bare Co(0001), surface Co atom (bonded to 9 Co, and to Si of the adsorbate; level with the adsorbate-free surface's top heavy atom) beside reacted SiI4 (split into Si (on Co) and 4 × I (on Co)), coverage 1.19 per nm² by PBEsol ΔSCF on r2SCAN+rVV10 geometries (remark: its lab check passed, but had no case like this; other products may be lower; about the mean of a spin-split line) => ΔBE(Co 2p3/2) vs. the substrate peak -0.13 eV